First-principles data

* Ir3AuBi8 (R-3): r2SCAN+rVV10 imaginary part of the interband dielectric function at 0.5 eV 48, imaginary part of the interband dielectric function at 0.75 eV 27, imaginary part of the interband dielectric function at 1 eV 33, imaginary part of the interband dielectric function at 1.25 eV 40, imaginary part of the interband dielectric function at 1.5 eV 33, imaginary part of the interband dielectric function at 2 eV 32